## Cd2 Cl3 I5 Mg2, nanosheet
LAK results
electron affinity: 3.53 eV

## CaCl2, sheet
r2SCAN+D3(BJ) results
electron affinity: 2.14 eV

## Cd1 Cl4 Mg1, nanosheet, uniaxial strain of +2% in the sheet plane, transverse to the shortest primitive vector, no Poisson relaxation
PBEsol results
electron affinity: 3.65 eV

## Sn3Se5S, sheet
PBE+D3(BJ) results
remark: doubtful
electron affinity: 5.28 eV

## Mo1 Se2, nanosheet
MS2 results
electron affinity: 3.95 eV

## GeSe, sheet, -2% uniaxial strain in its plane, at right angles to a shortest lattice vector
PBEsol results
electron affinity: 3.49 eV

## C1 O2 Sn2, nanosheet, strained +1.5% along both in-plane axes
PBEsol results
electron affinity: 6.18 eV

## GaTe, sheet
HSE06@PBE results
electron affinity: 3.36 eV

## Ge1 Sb2 Se4, nanosheet
PBEsol results
remark: doubtful
electron affinity: 5.53 eV

## Se3 Sn2 Te1, nanosheet
rSCAN results
remark: doubtful
electron affinity: 5.68 eV

## S3 Sb4 Se1 Te2, nanosheet, +2% uniaxial strain along the shortest lattice vector
PBEsol results
remark: doubtful
electron affinity: 4.70 eV

## S2 Se4 Zr3, nanosheet
PBEsol results
electron affinity: 5.26 eV

## B1 C1 In1 O1, nanosheet
LDA results
remark: doubtful
electron affinity: 7.13 eV

## Hf3S5Se, sheet, +1.5% biaxial strain in its plane
PBEsol results
electron affinity: 5.09 eV

## Sb2 Te3, nanosheet, strained -0.5% along both in-plane axes
HSE06@PBE results
electron affinity: 3.81 eV

## Mo1 Se3 Te1 W1, nanosheet, uniaxial strain of +1.5% in the sheet plane, transverse to the shortest primitive vector, no Poisson relaxation
r2SCAN results
remark: doubtful
electron affinity: 4.18 eV

## As2 Se3, nanosheet, -1.2% uniaxial strain along the shortest lattice vector
HSE06+D3(BJ) results
electron affinity: 3.96 eV

## Al1 Ga1 In4 Se3 Te3, nanosheet, strained -0.75% along both in-plane axes
HSE06@PBE results
remark: doubtful
electron affinity: 3.56 eV

## Mo1 Se4 W1, nanosheet
HSEsol results
electron affinity: 3.55 eV

## In4 S2 Se1 Te1, nanosheet
WC results
remark: doubtful
electron affinity: 4.11 eV

## Hf3TiSSe7, sheet, +4% biaxial strain in its plane
LAK results
electron affinity: 5.32 eV

## Ca1 Cl4 Zn1, nanosheet
PBEsol results
electron affinity: 3.69 eV

## Mo1 S3 Se3 W2, nanosheet, in-plane uniaxial ε = +1.2%, ⊥ shortest lattice translation
BLYP results
remark: doubtful
electron affinity: 3.60 eV

## In2 S3 Sb2 Se1 Te2, nanosheet
AM05 results
remark: doubtful
electron affinity: 3.90 eV